Simulation summary

orthorhombic VFeIr$_2$ (Pmmm, #47)
functional: AM05
magnetic moment: 0.52 μB per atom

tetragonal ScAgGe$_2$ (P4/nmm, #129)
functional: PBEsol
density of states within about 0.2 eV of the Fermi level: 0.448 states/eV per atom
shear modulus (Hill average): 49.28 GPa
Young's modulus (Hill average): 126.1 GPa
elastic constant C11: 148.1 GPa
elastic constant C12: 84.46 GPa
elastic constant C13: 62.51 GPa

C2H8ClNOGe (P-1), at 4.5 GPa
functional: rVV10
volume: 8.7 Å³ per atom

BeLi2SiTe4 (I-42m)
functional: r2SCAN
density: 4.284 g/cm³
mean distance to the nearest neighbour: 2.558 Å
lattice constant a: 5.790 Å
lattice constant c: 12.98 Å
mean distance from the Li site to its 4 nearest neighbours: 2.709 Å

triclinic C$_{22}$H$_4$F$_8$O$_2$ (P$\bar{1}$, #2), at p = 6 GPa
functional: rVV10
remark: without LO-TO splitting
highest zone-center phonon: 3249 cm⁻¹

Ca3HfMn2O9 (P-3m1)
functional: PBEsol
magnetic moment: 0.00 μB per atom

cubic Mn$_3$Si (Pm$\bar{3}$n, #223)
functional: WC
magnetic moment: 0.51 μB per atom

cubic ScBi (Pm$\bar{3}$m, #221)
functional: PBEsol
density of states within about 0.2 eV of the Fermi level: 1.475 states/eV per atom

cubic Ba$_3$WO$_6$ (Fm$\bar{3}$m, #225)
functional: r2SCAN
calculated smallest direct gap: 3.166 eV

monoclinic C$_4$H$_9$NO$_4$Se (Pc, #7), -0.8% equibiaxial strain in (001)
functional: r²SCAN+D3(BJ)
hole mass (harmonic mean over directions): 2.172 m_e
energy relative to the unstrained cell: 0.087 meV/atom
mean in-plane stress, positive in tension: -0.182 GPa

triclinic C$_{10}$H$_{18}$Br$_2$N$_4$S$_2$Sn (P$\bar{1}$, #2), at p = 1 GPa
functional: rVV10
remark: without LO-TO splitting
highest zone-center phonon: 3309 cm⁻¹

Ti6Si2BC (C2/m), -1% biaxial strain in the (001) plane
functional: PBEsol
volume: 13.4 Å³ per atom

rhombohedral Nb$_2$CoNiSi$_2$ (R$\bar{3}$m, #166)
functional: r²SCAN+rVV10
calculated band gap: 0.00 eV

C11b NbSi$_2$ (I4/mmm, #139)
functional: LDA
formation energy: -0.53 eV per atom
experiment: NbSi2 (P6222): formation enthalpy = -32.1 kcal/mol (298 K)

hexagonal Ti$_3$Co$_2$Au$_3$ (P$\bar{6}$2m, #189)
functional: LDA
volume: 14.2 Å³ per atom

orthorhombic In$_4$AlP$_3$Sb$_2$ (Imm2, #44), at p = 8 GPa
functional: HSE06
lattice constant a: 4.139 Å
lattice constant b: 4.168 Å
lattice constant c: 29.21 Å
density: 5.422 g/cm³
mean distance to the nearest neighbour: 2.509 Å
shortest distance from P to its first shell of neighbours: 2.366 Å